When YMg16Al12 [I-43m] is calculated with r²SCAN, the average vacancy-set energy is 0.59 eV.
We ran r²SCAN on tetragonal scandium magnesium germanide (Sc<sub>2</sub>MgGe<sub>2</sub>) [P4/mbm] and found that its average vacancy-set energy is 1.77 eV.
We ran r²SCAN on Zr6Pd7Ga16 [Fm-3m] and found that its average vacancy-set energy is 0.47 eV.
When hexagonal Co<sub>3</sub>GeSi<sub>2</sub> [P6/mmm] is calculated with r²SCAN, the average vacancy-set energy is 2.03 eV.
We ran r²SCAN on CaGe [Cmcm] and found that its average vacancy-set energy is 1.20 eV.
We ran r²SCAN on Th2ZnGa3 [Fmmm] and found that its average vacancy-set energy is 2.35 eV.
We ran r²SCAN on tetragonal intermetallic Zr<sub>4</sub>TaAl<sub>3</sub> [I4/mcm] and found that its average vacancy-set energy is 2.63 eV.
We ran r²SCAN on orthorhombic intermetallic CaHoCd<sub>4</sub> [Immm] and found that its average vacancy-set energy is 1.43 eV.
When Heusler Ni2ZrIn [Fm-3m] is calculated with r²SCAN, the average vacancy-set energy is 0.88 eV.
We ran r²SCAN on Mn3Co3Ga2 [R3m] and found that its average vacancy-set energy is 1.24 eV.
We ran r²SCAN on face-centered cubic osmium and found that its average vacancy-set energy is 3.01 eV.
When D019 Fe<sub>3</sub>Ge is calculated with r²SCAN, the average vacancy-set energy is 1.20 eV.
When monoclinic intermetallic MnNi<sub>3</sub>Ga [C2/c] is calculated with r²SCAN, the average vacancy-set energy is 1.32 eV.
We ran r²SCAN on tetragonal intermetallic YCuSn<sub>2</sub> [P4/nmm] and found that its average vacancy-set energy is 0.98 eV.
When tetragonal iridium aluminum silicide (Ir<sub>4</sub>Al<sub>3</sub>Si) [I4/mmm] is calculated with r²SCAN, the average vacancy-set energy is 0.72 eV.
We ran r²SCAN on trigonal intermetallic CaY<sub>3</sub>Mg<sub>8</sub> [P3m1] and found that its average vacancy-set energy is 1.39 eV.
We ran r²SCAN on DyCd8 [I4/mmm] and found that its average vacancy-set energy is 0.43 eV.
When Zr4CuO2 [Cmcm] is calculated with r²SCAN, the average vacancy-set energy is 0.97 eV.
When Zr2ReFe3 [R-3m] is calculated with r²SCAN, the average vacancy-set energy is 2.86 eV.
We ran r²SCAN on orthorhombic scandium tungsten silicide (ScWSi) [Pnma] and found that its average vacancy-set energy is 3.25 eV.
When orthorhombic strontium gallium germanide (Sr<sub>2</sub>Ga<sub>3</sub>Ge) [Fmmm] is calculated with r²SCAN, the average vacancy-set energy is 1.83 eV.
We ran r²SCAN on cubic intermetallic Nb<sub>6</sub>IrAu [Pm-3] and found that its average vacancy-set energy is 2.83 eV.
When CaCu2Zn9 [I41/amd] is calculated with r²SCAN, the average vacancy-set energy is 1.19 eV.
We ran r²SCAN on orthorhombic hafnium monosilicide [Cmcm] and found that its average vacancy-set energy is 2.06 eV.
When Fe8Co2Si [C2/m] is calculated with r²SCAN, the average vacancy-set energy is 1.61 eV.
When Er4Ni3Ge [Pmm2] is calculated with r²SCAN, the average vacancy-set energy is 1.51 eV.
When trigonal intermetallic Sc<sub>2</sub>Rh<sub>3</sub>In [P-3m1] is calculated with r²SCAN, the average vacancy-set energy is 1.55 eV.
We ran r²SCAN on monoclinic intermetallic Ag<sub>8</sub>Zn<sub>4</sub>In [C2/m] and found that its average vacancy-set energy is 0.45 eV.
We ran r²SCAN on Heusler Ni<sub>2</sub>TiSn and found that its average vacancy-set energy is 0.60 eV.
When hexagonal intermetallic Li<sub>3</sub>LaPd<sub>2</sub> [P6/mmm] is calculated with r²SCAN, the average vacancy-set energy is 0.99 eV.
When orthorhombic intermetallic La<sub>3</sub>Cu<sub>9</sub>Al<sub>2</sub> [Immm] is calculated with r²SCAN, the average vacancy-set energy is 0.87 eV.
When orthorhombic intermetallic Mg<sub>5</sub>MnRh<sub>6</sub> [Cmmm] is calculated with r²SCAN, the average vacancy-set energy is 1.51 eV.